Computed values

Q: What does hybrid DFT (HSE06) give for Li3Bi2ScS6 (space group C2/m)?
A: The calculated smallest direct gap is 2.79 eV, the calculated band-gap energy (incl. SOC) is 1.81 eV and the calculated minimum direct band gap with spin-orbit coupling is 2.24 eV.

Q: What does hybrid DFT (HSE06) give for SrCF (space group C2/m)?
A: The calculated smallest direct gap is 5.20 eV and the calculated band-gap energy (incl. SOC) is 5.01 eV.